Simulation summary

Crystal & Case & Functional & Remark & C_Q(¹⁷O) [MHz] & Electric-field-gradient (EFG) asymmetry η \\
\hline
InGaZnO4 in the amorphous state & O atom (bonded to 1 In, 1 Ga and 2 Zn; 2.99 Å from the defect) at an O vacancy holding two H (charge +2; as one H on metal and a hydroxyl; the missing O was bonded to 3 In and 1 Zn; nearest metals Zn at 1.7 Å, In at 2.2 Å, In at 2.3 Å, In at 2.5 Å and Zn at 3.0 Å) & DFT-r2SCAN & such values missed their lab check; a learned potential made the glass & 3.94 & 0.31 \\